formula & symmetry & case & method & result & observed \\
\hline
ZrO₂ (zirconium(IV) oxide) & P4₂/nmc, #137 & start: r²SCAN & GW (G0W0@r²SCAN) & computed bandgap energy 6.06 eV & band gap = 5.8 eV (tetragonal) \\
(131)-oriented Ti₃Ta₂B₆ surface & Cmmm, #65 & - & r²SCAN & workfunction 4.26 eV & - \\
CsTaS3 & P63mc & - & r²SCAN & magnetization M 0.00 μB per atom & - \\
TlMnZrF₇ & Cmcm, #63 & - & r²SCAN+U & formation energy from the elements -3.35 eV atom⁻¹ & - \\
NiCu2Zn & P4/mmm & - & r²SCAN & shear modulus G 71 GPa; tensile modulus 186 GPa & - \\
ordered Ba₀.₅Ca₀.₅Te₂ & P4/nbm, #125 & - & r²SCAN+rVV10 & K_0 37 GPa & - \\
wurtzite-stannite Cu₂HgSiS₄ & - & Co substituting for Cu & r²SCAN, against HSE06's band edges & E_C − E_D 0.51 eV; energy separation between the deepest defect level and the nearest band edge 0.51 eV; defect-related photoluminescence (PL) peak energy 0.90 eV; classical capture barrier height in the configuration coordinate diagram 0.94 eV & - \\
Ta₅N₆ & P6₃/mcm, #193 & - & r²SCAN & shear modulus G 178 GPa; tensile modulus 449 GPa & - \\